Crystal & Case & Functional & Remark & Computed band gap of the undoped host [eV] \\
\hline
γ-InSe (R3m) doped with Br on 3.12% of the Se sites (5.3×10²⁰ cm⁻³) & bulk layered structure, periodic neutral dopants, site beside 3 In in the upper half of the layer (along z), host r2SCAN+rVV10 lattice, Wyckoff site symmetry 3m, SOC off & LAK on r2SCAN+rVV10 geometries & not checked against measurements & 1.150 \\